Compound & Theory & Remark & log10 of the rate constant for desorption in s⁻¹ at 200 °C & log10 of the rate constant for desorption in s⁻¹ at 300 °C & log10 of the rate constant for desorption in s⁻¹ at 400 °C \\
\hline
Al(CH$_{3}$)I$_{2}$ adsorbate on the Al/Sc-terminated Al$_{3}$Sc(111) facet & detailed balance with unit sticking on r2SCAN+rVV10//rev-vdW-DF2 & the same calculation in rev-vdW-DF2 missed its lab check on binding energies & -6.0 & -2.0 & 0.8 \\
CH$_{3}$CHO adsorbate on the Co/Si-terminated CoSi$_{2}$(110) facet & detailed balance with unit sticking on r2SCAN+rVV10//rev-vdW-DF2 & the same calculation in rev-vdW-DF2 missed its lab check on binding energies & -1.8 & 1.6 & 3.9 \\
SiCl2 adsorbed on Si-terminated TiSi(210) (axes b < c < a) & detailed balance with unit sticking on r2SCAN+rVV10//rev-vdW-DF2 & the same calculation in rev-vdW-DF2 missed its lab check on binding energies & -10.0 & -5.3 & -2.1 \\
BF$_{3}$ adsorbed on the W (110) facet & detailed balance with unit sticking on r2SCAN+rVV10//rev-vdW-DF2 & the same calculation in rev-vdW-DF2 missed its lab check on binding energies & 6.7 & 8.3 & 9.4 \\
Al(N(CH3)2)2(EtCp) adsorbed on Al/Co-terminated CoAl(110) & detailed balance with unit sticking on optB88-vdW//rev-vdW-DF2 & the same calculation in rev-vdW-DF2 missed its lab check on binding energies & -12.4 & -6.5 & -2.3 \\
NO adsorbed on the Cu (111) facet & detailed balance with unit sticking on rev-vdW-DF2 & this method missed its lab check on binding energies & 3.5 & 5.7 & 7.2 \\
MoO2 adsorbed on Mo/N-terminated β-Mo2N(001) & detailed balance with unit sticking on RPBE//rev-vdW-DF2 & the same calculation in rev-vdW-DF2 missed its lab check on binding energies & -33.3 & -24.2 & -17.9 \\
CH$_{3}$OH adsorbate on the Ni/Si-terminated NiSi(111) facet & detailed balance with unit sticking on rev-vdW-DF2 & this method missed its lab check on binding energies & 8.2 & 9.6 & 10.5 \\
MoI$_{3}$ adsorbate on the silicon-terminated (112) face of tetragonal-phase MoSi$_{2}$ & detailed balance with unit sticking on RPBE//rev-vdW-DF2 & the same calculation in rev-vdW-DF2 missed its lab check on binding energies & -22.7 & -15.5 & -10.5 \\
CH$_{3}$CH$_{2}$CH$_{2}$CH$_{3}$ adsorbed on the Si-terminated C54 TiSi$_{2}$(111) surface & detailed balance with unit sticking on optB88-vdW//rev-vdW-DF2 & the same calculation in rev-vdW-DF2 missed its lab check on binding energies & 10.8 & 11.5 & 12.0 \\
SiH2F2 adsorbed on Si-terminated MnP-type RhSi(011) (axes b < a < c) & detailed balance with unit sticking on r2SCAN+rVV10//rev-vdW-DF2 & the same calculation in rev-vdW-DF2 missed its lab check on binding energies; some starts fell apart, so it may be short-lived & 9.3 & 10.5 & 11.2 \\
Zn(C2H5)F adsorbed on Ir(111) & detailed balance with unit sticking on RPBE//rev-vdW-DF2 & the same calculation in rev-vdW-DF2 missed its lab check on binding energies; some starts fell apart, so it may be short-lived & 12.2 & 12.8 & 13.2 \\
BH2OH adsorbed on Mo(321) & detailed balance with unit sticking on RPBE//rev-vdW-DF2 & the same calculation in rev-vdW-DF2 missed its lab check on binding energies & 3.9 & 6.3 & 7.9 \\
HN(CH$_{3}$)$_{2}$ adsorbate on the Co/Si-terminated CoSi(100) facet & detailed balance with unit sticking on r2SCAN+rVV10//rev-vdW-DF2 & the same calculation in rev-vdW-DF2 missed its lab check on binding energies; the slab's lower magnetic state isn't used & 0.7 & 3.5 & 5.5 \\
surface-bound Cl atom on Al-terminated Al$_{3}$Ti(110) & detailed balance with unit sticking on optB88-vdW//rev-vdW-DF2 & the same calculation in rev-vdW-DF2 missed its lab check on binding energies & -24.9 & -18.1 & -13.4 \\
AlI on Al-terminated Al$_{3}$Ta(110) & detailed balance with unit sticking on RPBE//rev-vdW-DF2 & the same calculation in rev-vdW-DF2 missed its lab check on binding energies; the surface itself rearranges; some starts fell apart, so it may be short-lived & 4.0 & 6.1 & 7.6 \\
NO on Si-terminated TaSi$_{2}$(10-12) & detailed balance with unit sticking on optB88-vdW//rev-vdW-DF2 & the same calculation in rev-vdW-DF2 missed its lab check on binding energies; the surface itself rearranges & -14.3 & -8.9 & -5.1 \\
CHICO adsorbed on the Ru (0001) facet & detailed balance with unit sticking on RPBE//rev-vdW-DF2 & the same calculation in rev-vdW-DF2 missed its lab check on binding energies; some starts fell apart, so it may be short-lived & -0.4 & 2.9 & 5.1 \\
RuF₃(ads) on RuAl(100) with Al termination & detailed balance with unit sticking on optB88-vdW//rev-vdW-DF2 & the same calculation in rev-vdW-DF2 missed its lab check on binding energies; some starts fell apart, so it may be short-lived & -51.0 & -38.8 & -30.3 \\
adsorbed SiI$_{4}$ on the Si-terminated (011) facet of PtSi (axes chosen so that b < a < c) & detailed balance with unit sticking on rev-vdW-DF2 & this method missed its lab check on binding energies; a pose with a barely broken bond is lower; some starts fell apart, so it may be short-lived & 10.0 & 11.1 & 11.9 \\
CH$_{3}$C(CH$_{2}$)NH$_{2}$ on Si-terminated NiSi$_{2}$(111) & detailed balance with unit sticking on optB88-vdW//rev-vdW-DF2 & the same calculation in rev-vdW-DF2 missed its lab check on binding energies & 5.6 & 7.6 & 8.9 \\
Al(N(CH3)2)2(EtCp) adsorbed on Al/Ni-terminated NiAl(110) & detailed balance with unit sticking on r2SCAN+rVV10//rev-vdW-DF2 & the same calculation in rev-vdW-DF2 missed its lab check on binding energies & -7.3 & -2.4 & 1.1 \\
H$_{2}$O adsorbed on Al-terminated γ-TiAl(110) & detailed balance with unit sticking on rev-vdW-DF2 & this method missed its lab check on binding energies & 9.5 & 10.3 & 10.9 \\
SiHF$_{3}$ adsorbate on the silicon-terminated (112) face of tetragonal-phase WSi$_{2}$ & detailed balance with unit sticking on r2SCAN+rVV10//rev-vdW-DF2 & the same calculation in rev-vdW-DF2 missed its lab check on binding energies & 12.8 & 13.1 & 13.3 \\